Computed values

compound & space group & method & computed smallest direct gap [eV] & computed SOC-corrected band gap [eV] \\
\hline
ZrTeS2 & P21/m & r2SCAN+rVV10 & 0.39 & 0.20 \\
HgFe$_{2}$Cl$_{8}$ & C2/m, monoclinic & HSE & 3.23 & 3.21 \\
CsRb$_{3}$Mg$_{2}$Sn$_{2}$ & Pm, monoclinic & r²SCAN & 0.59 & 0.45 \\
KCaH$_{3}$ & Pnma, orthorhombic & HSE & 4.52 & 4.52 \\